First-principles data

Crystal	Method	Remark	log10(k_rev/s⁻¹) at 300 °C, per site at unit coverages
surface decomposition of RuHCl₃* to RuCl₃* + H* on the Al termination of RuAl(100)	harmonic transition-state theory on optB88-vdW//rev-vdW-DF2	the same calculation in rev-vdW-DF2 missed its lab check on barriers; a bond is so stretched that an adsorbate may be little more than its pieces	7.9